1. SiO2 layer on the 4H-SiC(11-20) surface, C atom (bonded to 4 Si at 1.88 Å; 3.1 Å from the defect's centre; 3.7 Å into the 4H-SiC from the interface) at a C vacancy (charge 0; 6.9 Å into the 4H-SiC from the interface) in a stack: HSE06 (remark: one small model of the interface) IAO atomic charge of carbon in the electronic ground state -1.05 e